Computed values

r2SCAN+rVV10 gives SiHCl3 on unpassivated, bare Co(0001) (molecular adsorbate, areal density 1.19 nm⁻²) (remark: at best metastable, as a reacted form is lower in r2SCAN+rVV10) a closest-contact distance between adsorbate Cl and surface Co atoms not bonded to each other of 3.19 Å, a largest-magnitude change in Si-Cl bond length on adsorption (signed) of 0.004 Å and a largest-magnitude change in Si-H bond length on adsorption (signed) of 0.001 Å.